Simulation summary

tetragonal SbI2 (I4/mmm) | PBE+D3 | electronic density of states near the Fermi level (within about 0.2 eV) 0.559 states/eV per atom | average Fermi velocity 5.209 10⁵ m/s
trigonal SnPtTe4 (P-3m1) | optB88-vdW | electronic density of states near the Fermi level (within about 0.2 eV) 0.511 states/eV per atom
orthorhombic Ru2NiSi6 (Immm) | DFT (LDA) | electronic density of states near the Fermi level (within about 0.2 eV) 0.367 states/eV per atom
tetragonal HfNbO4 (P-4m2) | BLYP | electronic density of states near the Fermi level (within about 0.2 eV) 0.686 states/eV per atom
Ba2TiMoO6 (Fm-3m), on the lattice of Pb2TiMoO6 | optB88-vdW | electronic density of states near the Fermi level (within about 0.2 eV) 0.338 states/eV per atom
CuCo2Ni (P4/mmm) | DFT-PBEsol | electronic density of states near the Fermi level (within about 0.2 eV) 1.312 states/eV per atom | average Fermi velocity 2.477 10⁵ m/s | spin polarization P close to the Fermi level -75.25 % | largest on-site spin moment 1.661 μ_B
hexagonal TaAl2 (P6/mmm) | SCAN | electronic density of states near the Fermi level (within about 0.2 eV) 0.623 states/eV per atom | average Fermi velocity 4.266 10⁵ m/s
GaSbSeTe2, free-standing 2D crystal | DFT (r2SCAN) | electronic density of states near the Fermi level (within about 0.2 eV) 0.316 states/eV per atom
MnPtAgGa (F-43m) | DFT-PBE | electronic density of states near the Fermi level (within about 0.2 eV) 0.426 states/eV per atom | average Fermi velocity 6.910 10⁵ m/s | spin polarization P close to the Fermi level -22.09 % | largest on-site spin moment 4.073 μ_B
trigonal Pt3In5Al (P3m1) | DFT-PBE | electronic density of states near the Fermi level (within about 0.2 eV) 0.372 states/eV per atom
monoclinic SnPtS2Te2 (P2/m) | DFT-PBEsol | electronic density of states near the Fermi level (within about 0.2 eV) 0.243 states/eV per atom
HfVSe2Te2, sheet, +2% uniaxial strain along a shortest lattice vector | DFT-PBEsol | electronic density of states near the Fermi level (within about 0.2 eV) 0.586 states/eV per atom | spin polarization P close to the Fermi level 74.79 % | largest on-site spin moment 1.484 μ_B
TiMoN2 (P-6m2) | DFT-PBEsol | electronic density of states near the Fermi level (within about 0.2 eV) 0.578 states/eV per atom | average Fermi velocity 2.698 10⁵ m/s
1T-niobium ditelluride (P-3m1), (0001) biaxial strain, ε = +1.5% | PBE+D3(BJ) | electronic density of states near the Fermi level (within about 0.2 eV) 0.660 states/eV per atom | average Fermi velocity 4.427 10⁵ m/s | E(ε) − E(0) 4.459 meV atom⁻¹ | average in-plane stress (σ_xx + σ_yy)/2 (tensile > 0) 1.847 GPa
hexagonal zirconium mononitride (P6_3/mmc), [1-100] axis strained uniaxially by -2% | DFT (r2SCAN) | electronic density of states near the Fermi level (within about 0.2 eV) 0.268 states/eV per atom | E(ε) − E(0) 7.029 meV atom⁻¹ | uniaxial tensile stress (negative in compression) -9.140 GPa
orthorhombic ZrMoP2 (Imm2) | DFT (r2SCAN) | electronic density of states near the Fermi level (within about 0.2 eV) 0.232 states/eV per atom | average Fermi velocity 2.768 10⁵ m/s
B2 cobalt aluminide (Pm-3m), [001] axis strained uniaxially by +0.75% | DFT-PBE | electronic density of states near the Fermi level (within about 0.2 eV) 0.403 states/eV per atom
AuCu3-type YSn3 (Pm-3m), -3.6% uniaxial strain along [111], other dimensions held | DFT (LDA) (remark: doubtful) | electronic density of states near the Fermi level (within about 0.2 eV) 0.475 states/eV per atom
orthorhombic YLaAl2Si2 (Imm2) | DFT (r2SCAN) (remark: doubtful) | electronic density of states near the Fermi level (within about 0.2 eV) 0.138 states/eV per atom
SnSi3C2Ge2 (Cmm2) | DFT-PBEsol | electronic density of states near the Fermi level (within about 0.2 eV) 0.215 states/eV per atom
TaMoS3Se (P3m1), +2% uniaxial strain along [1-100] | r²SCAN+rVV10 | electronic density of states near the Fermi level (within about 0.2 eV) 0.400 states/eV per atom
trigonal Ag2CuIn (P3m1), +4.5% shear deformation between [11-20] and [0001] | DFT-PBEsol | electronic density of states near the Fermi level (within about 0.2 eV) 0.282 states/eV per atom | average Fermi velocity 10.08 10⁵ m/s | E(ε) − E(0) 3.604 meV atom⁻¹ | τ 1.456 GPa
orthorhombic Au3Ag3Bi2 (Pmm2) | DFT-PBEsol | electronic density of states near the Fermi level (within about 0.2 eV) 0.351 states/eV per atom
CrPTe4, free-standing 2D crystal | DFT-PBE | electronic density of states near the Fermi level (within about 0.2 eV) 0.285 states/eV per atom | spin polarization P close to the Fermi level 26.85 % | largest on-site spin moment 2.638 μ_B